DFT results

When Sn2SSe3 in C2 is calculated with r2SCAN+D3(BJ)-ATM, the mean electron effective mass is 0.26 electron masses.